Q: What does DFT-r2SCAN give for the (104) surface of MnCo3Ga4 [P4/mmm]?
A: The adsorption energy of H2O by r2SCAN is -0.45 eV, the adsorption energy of NH3 by r2SCAN is -0.76 eV and the adsorption energy of H2O less that of NH3 by r2SCAN is 0.317 eV.

Task: estimate the DFT-r2SCAN result for the YThIr2(110) surface [#225] (slab: large).
Answer: adsorption energy of H2O by r2SCAN -0.96 eV, adsorption energy of NH3 by r2SCAN -0.93 eV and adsorption energy of H2O less that of NH3 by r2SCAN -0.030 eV

Task: estimate the DFT-r2SCAN result for the (0001) surface of Ir3Cu [R-3m].
Answer: adsorption energy of H2O by r2SCAN -0.47 eV, adsorption energy of NH3 by r2SCAN -1.11 eV and adsorption energy of H2O less that of NH3 by r2SCAN 0.634 eV

Q: What does DFT-r2SCAN give for the (010) surface of vanadium monoxide (VO) [#59]?
A: The adsorption energy of H2O by r2SCAN is -0.75 eV, the adsorption energy of NH3 by r2SCAN is -0.91 eV and the adsorption energy of H2O less that of NH3 by r2SCAN is 0.16 eV.

Task: estimate the DFT-r2SCAN result for the Fe2Co3Si(010) surface [#65].
Answer: adsorption energy of H2O by r2SCAN -0.53 eV, adsorption energy of NH3 by r2SCAN -0.86 eV and adsorption energy of H2O less that of NH3 by r2SCAN 0.328 eV

Task: estimate the DFT-r2SCAN result for the (111) surface of Ti4Cu2O [Fd-3m].
Answer: adsorption energy of H2O by r2SCAN -1.05 eV, adsorption energy of NH3 by r2SCAN -1.25 eV and adsorption energy of H2O less that of NH3 by r2SCAN 0.194 eV

Q: What does DFT-r2SCAN give for the FeCo5Ga4(110) surface [#123]?
A: The adsorption energy of H2O by r2SCAN is -0.47 eV, the adsorption energy of NH3 by r2SCAN is -0.79 eV and the adsorption energy of H2O less that of NH3 by r2SCAN is 0.321 eV.

Task: estimate the DFT-r2SCAN result for the FeCo4Ni4(301) surface [#139].
Answer: adsorption energy of H2O by r2SCAN -0.54 eV, adsorption energy of NH3 by r2SCAN -0.89 eV and adsorption energy of H2O less that of NH3 by r2SCAN 0.35 eV

Task: estimate the DFT-r2SCAN result for the (111) surface of ScCu2Al [Fm-3m] (slab: large).
Answer: adsorption energy of H2O by r2SCAN -1.01 eV, adsorption energy of NH3 by r2SCAN -1.07 eV and adsorption energy of H2O less that of NH3 by r2SCAN 0.060 eV

Q: What does DFT-r2SCAN give for the (210) surface of DyRhZn [Pnma]?
A: The adsorption energy of H2O by r2SCAN is -0.89 eV, the adsorption energy of NH3 by r2SCAN is -1.04 eV and the adsorption energy of H2O less that of NH3 by r2SCAN is 0.141 eV.

Q: What does DFT-r2SCAN give for the La6PtAg5(010) surface [#65]?
A: The adsorption energy of H2O by r2SCAN is -0.77 eV, the adsorption energy of NH3 by r2SCAN is -0.77 eV and the adsorption energy of H2O less that of NH3 by r2SCAN is -0.008 eV.

Q: What does DFT-r2SCAN give for B19 WIr?
A: The adsorption energy of H2O by r2SCAN is -0.47 eV, the adsorption energy of NH3 by r2SCAN is -0.92 eV and the adsorption energy of H2O less that of NH3 by r2SCAN is 0.448 eV.

Q: What does DFT-r2SCAN give for the (010) surface of ScZr2Ni [Cmcm]?
A: The adsorption energy of H2O by r2SCAN is -0.93 eV, the adsorption energy of NH3 by r2SCAN is -1.08 eV and the adsorption energy of H2O less that of NH3 by r2SCAN is 0.146 eV.

Task: estimate the DFT-r2SCAN result for the (010) surface of Ag8GaAl2 [P21/m] (slab: large).
Answer: adsorption energy of H2O by r2SCAN -0.38 eV, adsorption energy of NH3 by r2SCAN -0.64 eV and adsorption energy of H2O less that of NH3 by r2SCAN 0.263 eV

Task: estimate the DFT-r2SCAN result for the BiTiRuO6(0001) surface [#149] (slab: large).
Answer: adsorption energy of H2O by r2SCAN -0.73 eV, adsorption energy of NH3 by r2SCAN -0.65 eV and adsorption energy of H2O less that of NH3 by r2SCAN -0.080 eV

Task: estimate the DFT-r2SCAN result for the Sr2Ir3O8(100) surface [#12].
Answer: adsorption energy of H2O by r2SCAN -1.10 eV, adsorption energy of NH3 by r2SCAN -0.94 eV and adsorption energy of H2O less that of NH3 by r2SCAN -0.159 eV